With B3LYP-D4/C-PCM, we obtain for the second intermediate in the aqueous cleavage of the Ge-N bond of Ge(OH)3-NHGeH3 (a cluster model of germanium oxynitride) by OH⁻ (3 further explicit waters, etchant at 1 mol/L, associative path; at this point: adduct) a length of the Ge–N bond to the leaving group of 2.081 Å.